crystal, case, functional, remark, result
CH2CHCH2* on Mo(321), 1.11 nm² of surface per periodic cell, rev-vdW-DF2, "a forced packing, past saturation", "mean formation energy per adsorbate (8.1 per nm², against CH4(g) and H2(g)) 2.85 eV"
CH3C* on Ru(10-11), 0.93 nm² of surface per periodic cell, rev-vdW-DF2, "a forced packing, past saturation", "mean formation energy per adsorbate (11.9 per nm², against CH4(g) and H2(g)) 1.68 eV"